{"formula": "ordered Ge0.2Si0.8", "sg": "R3m, rhombohedral", "case": "shear strain of +3.38% between the [11-20] and [1-100] directions", "xc": "Tersoff (force field)", "strain energy Es [meV/atom]": 4.274, "shear stress [GPa]": 1.966}
{"formula": "Sn3Ge", "sg": "P-4m2", "case": "-1.6% biaxial strain in the (001) plane", "xc": "GFN1-xTB (tight binding)", "strain energy Es [meV/atom]": 3.090, "⟨σ∥⟩ (tension positive) [GPa]": -1.030}
{"formula": "ordered Ga0.75Al0.25N", "sg": "R-3m, rhombohedral", "case": "(0001) in-plane biaxial strain of -0.75%", "xc": "PET-OMat-S (machine-learned potential)", "strain energy Es [meV/atom]": 1.839, "⟨σ∥⟩ (tension positive) [GPa]": -4.208}
{"formula": "SnWO5", "sg": "Pmn2_1, orthorhombic", "case": "(010) in-plane biaxial strain of -4.5%", "xc": "PET-OMat-S (machine-learned potential)", "remark": "doubtful", "strain energy Es [meV/atom]": 76.51, "⟨σ∥⟩ (tension positive) [GPa]": -19.89}
{"formula": "In2GaAlO6", "sg": "P-6m2, hexagonal", "case": "under uniaxial strain of -1.5% in the [11-20] direction", "xc": "DFT-LDA", "strain energy Es [meV/atom]": 1.566, "applied uniaxial stress (σ > 0 for tension) [GPa]": -3.138}
{"formula": "2H-CuGaO2", "sg": "P63/mmc", "case": "-0.5% biaxial strain in the (0001) plane", "xc": "PET-OMAD-S (machine-learned potential)", "strain energy Es [meV/atom]": 0.471, "⟨σ∥⟩ (tension positive) [GPa]": -1.413}
{"formula": "SnSi4Ge5", "sg": "Cm", "case": "-1% uniaxial strain along [001]", "xc": "GFN1-xTB (tight binding)", "strain energy Es [meV/atom]": 0.834, "applied uniaxial stress (σ > 0 for tension) [GPa]": -1.117}
{"formula": "GeSc2TiO6", "sg": "R3, rhombohedral", "case": "(0001) in-plane biaxial strain of +1%", "xc": "DFT-LDA", "strain energy Es [meV/atom]": 1.854, "⟨σ∥⟩ (tension positive) [GPa]": 2.762}
{"formula": "ordered Si0.5Ge0.5", "sg": "Pmma, orthorhombic", "case": "-3% biaxial (010) strain at constant perpendicular cell length", "xc": "AM05", "strain energy Es [meV/atom]": 25.81, "⟨σ∥⟩ (tension positive) [GPa]": -6.754}
{"formula": "Hf2SnGeO8", "sg": "Immm, orthorhombic", "case": "+1% biaxial (100) strain at constant perpendicular cell length", "xc": "GGA-PBE", "strain energy Es [meV/atom]": 2.799, "⟨σ∥⟩ (tension positive) [GPa]": 3.664}
{"formula": "CoNi3Si8", "sg": "C2/m, monoclinic", "case": "(010) in-plane biaxial strain of +0.75%", "xc": "MACE-MPA-0 (machine-learned potential)", "strain energy Es [meV/atom]": 1.202, "⟨σ∥⟩ (tension positive) [GPa]": 1.899}
{"formula": "β-NiAl", "case": "under uniaxial strain of +1% in the [111] direction", "xc": "PET-OMAD-S (machine-learned potential)", "strain energy Es [meV/atom]": 0.948, "applied uniaxial stress (σ > 0 for tension) [GPa]": 2.573}
{"formula": "ordered Mg0.5Zn0.5O", "sg": "R-3m, rhombohedral", "case": "(0001) in-plane biaxial strain of -1.5%", "xc": "GGA-PBE", "strain energy Es [meV/atom]": 5.217, "⟨σ∥⟩ (tension positive) [GPa]": -5.422}
{"formula": "epsilon-TiH2", "sg": "I4/mmm, tetragonal", "case": "(001) in-plane biaxial strain of -1.6%", "xc": "PET-OMAD-S (machine-learned potential)", "strain energy Es [meV/atom]": -0.109, "⟨σ∥⟩ (tension positive) [GPa]": 0.185}
{"formula": "ordered W0.5Mo0.5Se2", "sg": "P-6m2, hexagonal", "case": "(0001) in-plane biaxial strain of +4.5%", "xc": "vdW-DF-C09", "strain energy Es [meV/atom]": 55.06, "⟨σ∥⟩ (tension positive) [GPa]": 9.054}
{"formula": "Co2Pt3Si10", "sg": "I4/mmm, tetragonal", "case": "+2.4% biaxial (001) strain at constant perpendicular cell length", "xc": "SevenNet-l3i5 (machine-learned potential)", "strain energy Es [meV/atom]": 15.71, "⟨σ∥⟩ (tension positive) [GPa]": 6.648}
{"formula": "TiTa2NbC4", "sg": "P2/m, monoclinic", "case": "+1.5% biaxial (001) strain at constant perpendicular cell length", "xc": "PET-MAD-S 1.6 (machine-learned potential)", "strain energy Es [meV/atom]": 8.454, "⟨σ∥⟩ (tension positive) [GPa]": 8.040}
{"formula": "PbCaTi2O6", "sg": "R3m", "case": "-1% biaxial strain in the (0001) plane", "xc": "PET-MAD-S 1.6 (machine-learned potential)", "strain energy Es [meV/atom]": 2.466, "⟨σ∥⟩ (tension positive) [GPa]": -3.362}
{"formula": "BaNi2PAs", "sg": "P4mm, tetragonal", "case": "under uniaxial strain of +0.8% in the [110] direction", "xc": "MACE-MPA-0 (machine-learned potential)", "strain energy Es [meV/atom]": 0.317, "applied uniaxial stress (σ > 0 for tension) [GPa]": 0.654}
{"formula": "HfNb3Si4", "sg": "Pm", "case": "-1.2% uniaxial strain along [100]", "xc": "PET-OMat-S (machine-learned potential)", "strain energy Es [meV/atom]": 1.994, "applied uniaxial stress (σ > 0 for tension) [GPa]": -3.426}
{"formula": "ordered Sn0.25Ge0.375Si0.375", "sg": "Cm, monoclinic", "case": "under uniaxial strain of +0.5% in the [100] direction", "xc": "GFN1-xTB (tight binding)", "strain energy Es [meV/atom]": 0.221, "applied uniaxial stress (σ > 0 for tension) [GPa]": 0.485}
{"formula": "C", "sg": "Fd-3m", "case": "-1% biaxial strain in the (001) plane", "xc": "MEAM (force field)", "strain energy Es [meV/atom]": 2.183, "⟨σ∥⟩ (tension positive) [GPa]": -6.253}
{"formula": "ordered Al0.25Ga0.75Sb", "sg": "P-43m, cubic", "case": "(110) in-plane biaxial strain of -3.6%", "xc": "GGA-PBE", "strain energy Es [meV/atom]": 25.48, "⟨σ∥⟩ (tension positive) [GPa]": -3.720}
{"formula": "cuprite (Cu2O)", "case": "under uniaxial strain of -3% in the [111] direction", "xc": "GGA-PBEsol", "strain energy Es [meV/atom]": 0.493, "applied uniaxial stress (σ > 0 for tension) [GPa]": -0.331}